DFT results

clean cobalt (0001) surface, reaction Ru(tmm)(CO)3 → Ru(tmm)(CO)2* + CO* (Ru(tmm)(CO)3 = tricarbonyl(trimethylenemethane)ruthenium) at a full inhibitor layer of 3-hexyne (bound by hexyne → C6H9* + ½ H2; 3.4 per nm²), 1.47 nm² cell, gas at 10 Pa by transition-state theory on optB88-vdW//r²SCAN+rVV10 (remark: not checked against measurements; from a constrained structure, not a true saddle; the top may be a constrained point on the way into the layer; with estimated vibrations) -> log10 of the surface reaction rate constant relative to the adsorbed state, k in s⁻¹, T = 250 °C -11.2
the gas-phase dissociative electron attachment e⁻ + Ir(OH) → Ir⁻ + OH by CCSD(T)//ωB97X-D3(BJ) (remark: not checked against measurements) -> 0 K thermochemical limit for the reaction 1.70 eV
clean TiN(100), reaction MoOCl4 → MoOCl3* + Cl* at a full inhibitor layer of butylphosphonic acid (bound by BuPO3H2 → PC4H10O3* + ½ H2; 5.6 per nm²), less one molecule per cell,, 1.78 nm² cell by optB88-vdW//r²SCAN+rVV10 (remark: not checked against measurements; a product has no bond to the surface, and might desorb) -> adsorbed-product state energy with respect to the isolated reactants -1.96 eV
amorphous Si3N4 with 4.3 NH2 and 4.3 NH per 100 Å² of surface, reaction [C5H7O2]* + HfCl4 → Cl* + [C5H7O2]HfCl3 at a full inhibitor layer of acetylacetone (enol) (bound by Hacac + NH2* → C5H7O2* + NH3; 3.4 per nm²), less one molecule per cell,, 1.16 nm² cell by r²SCAN+rVV10 (remark: not checked against measurements; its edge-sharing tetrahedra may be unusually reactive; one patch of a glass that a learned potential made; the slab has a lower form) -> adsorbed-product state energy with respect to the isolated reactants -0.42 eV
4H-SiC (P63mc) with Sb on 6.25% of the Si sites (3.0×10²¹ cm⁻³), periodic array of neutral dopants, site beside 4 C (quasi-cubic), at the undoped r2SCAN lattice, site symmetry 3m, no spin-orbit coupling by TASK on r²SCAN geometries (remark: the same calculation in HSE06 missed its lab check; another form is close in energy, and other methods may prefer it) -> m*e,opt 0.510 mₑ, unscreened plasma energy ħω_p 2.86 eV
hydroxylated wurtzite ZnO(0001), with 5.6 bridging OH per nm², surface Zn atom (bonded to 4 O; 1.2 Å below the adsorbate-free surface's top heavy atom; one of 4 alike) beside reacted SiMe3Cl (split into C3H9Si (on O) and Cl (on Zn)), coverage 0.92 per nm² by r²SCAN+rVV10 (remark: the slab has an unscreened polarization field; other products may be lower) -> smallest bond length d(Zn–O) 1.98 Å, maximum bond distance r_max(Zn–O) 2.13 Å
BCl3 on 1L h-BN, free-standing, coverage 0.74 per nm², intact by r²SCAN+rVV10 -> minimum non-bonding separation of adsorbate Cl from surface B 3.54 Å, maximum change in B–Cl bond length upon adsorption 0.002 Å
sinoite (disilicon dinitride oxide), vanadium-for-Si substitution by DD-RSH-CAM (remark: this method missed its lab check) -> most positive stable charge 1 e
reaction of OH⁻ with the cyclic Si(OH)2O(SiH2O)2 cluster in water (strained SiO2 model, breaking the Si–O bond of Si(OH)2-O), 3 further explicit waters, etchant at 1 mol/L, associative path by r²SCAN-D4/SMD//B3LYP-D4 (remark: this method missed its lab check) -> maximum Gibbs energy rise from the reactants or any minimum to a later transition state at 25 °C 55.7 kJ mol⁻¹, log10 k (Eyring, per bond, k in s⁻¹, 25 °C, 1 M etchant) 3.0
SiN(CH3)2(ads) on TiSi2(021) (C49 structure, Si termination, a < c < b) by optB88-vdW//rev-vdW-DF2 (remark: the same calculation in rev-vdW-DF2 missed its lab check) -> E_form using CH4, NH3, SiH4 and H2 gases as references 0.64 eV
half-monolayer (2×1) phase of O in triply coordinated sites on Mo(110), C atom (in C8H8O2Ru; bonded to 2 H and 2 C; one of 2 alike) of reacted tricarbonyl(1,3-cyclohexadiene)ruthenium (split into C8H8O2Ru (on Mo and O) and CO (on Mo)), coverage 0.89 per nm² by r²SCAN ΔSCF on r²SCAN+rVV10 geometries (remark: its lab check passed, but had no case like this; other products may be lower) -> C 1s core-level binding energy (CLBE, Fermi-level reference, aligned to one measured peak) 284.33 eV
OH-terminated amorphous HfO2 (6.7 OH nm⁻²), reaction O-H* + InMe3 → O-InMe2* + CH4 (InMe3 = trimethylindium), 1.19 nm² cell by optB88-vdW//r²SCAN+rVV10 (remark: not checked against measurements; one patch of a glass that a learned potential made) -> adsorbed-product state energy with respect to the isolated reactants -1.99 eV, E(separated products) − E(separated reactants) -1.85 eV, ΔE_des (gaseous product) 0.14 eV